Calculations on K2HgGeTe4 (I-42m) with r2SCAN+rVV10 yield a bulk modulus B of 22 GPa.

Calculations on RhPdP (P4/nmm) with r²SCAN yield a ΔHf of -0.68 eV/atom.

Calculations on MgNiAs2O6 (P1) (double counting: following, bands: r2scan, kelvin: 600) with r2SCAN+DMFT at 600 K, paramagnetic yield a DMFT band gap in the paramagnetic phase of 5.1 eV, a largest PM-state long-lived site magnetic moment along one axis calculated with DMFT of 1.89 Bohr magnetons and a largest equal-time local moment ⟨m_z²⟩^(1/2) from dynamical mean-field theory (DMFT) of 1.92 Bohr magnetons.

With r²SCAN, we obtain for olivine-type LiMgPO4 a modulus of rigidity of 66 GPa and a Young's modulus (Y) of 161 GPa.